crystal & symmetry & system & theory & shortest interatomic distance to B at the core in charge state 0 [Å] & Löwdin atomic charge of B at the dislocation core (defect charge state 0) [e] & lowest-energy site to core center distance (q = 0) [Å] & excess Voronoi volume of its most stable site in the clean dislocation core, for charge state 0 [%] \\
\hline
cubic gallium monoarsenide (GaAs) & F-43m & B on Ga's site at the Ga core of the perfect 60° dislocation, Burgers vector 1/2⟨110⟩, line along ⟨110⟩, glide plane (111), core structure: glide set, with a 5/7 ring and a single period, one defect per 16.0 Å of line & r2SCAN & 2.09 & -0.42 & 4.4 & -6.6 \\
AlAs & F-43m & B on Al's site at the Al core of the 30° Shockley partial, Burgers vector 1/6⟨112⟩, line along ⟨110⟩, glide plane (111), core structure: glide set, with its core atoms paired along the line, one defect per 16.1 Å of line & r2SCAN & 2.12 & -0.51 & 0.6 & 1.9 \\